Computed values

An H atom (neighbours Zn at 1.63 Å (which has 3 O), Zn at 1.74 Å (3 O); nearest O at 2.91 and 2.92 Å; H at 2.21 Å) at an O vacancy holding two H (charge +1; as two H on metals; the missing O was bonded to 1 Ga and 3 Zn; nearest metals Zn at 1.8 Å, Zn at 1.9 Å, Zn at 2.6 Å, Ga at 3.1 Å and In at 3.4 Å) in amorphous InGaZnO$_{4}$ (a-InGaZnO$_{4}$) was studied in LAK on r2SCAN geometries (remark: a learned potential made the glass; the structure isn't a minimum in HSE06; this form is never the stable one in HSE06), where its net s spin on the atom (in its PAW sphere) equals 0.027 electrons.